First-principles data

Crystal & Space group & Case & Functional & Calculated band gap Eg [eV] \\
\hline
orthorhombic HgPb3STe3 & Amm2 & - & GLLB-SC & 1.06 \\
orthorhombic Ga3In2BP6 & Pmm2 & lattice fixed to that of In2Ga3BAs6 & HISS & 1.47 \\
trigonal SnTiTe4 & P3m1 & +1.5% isotropic strain within the (0001) plane & LDA & 0.00 \\
Ga3N2As & P3m1 & -2% biaxial strain in the (10-10) plane & HSEsol & 0.00 \\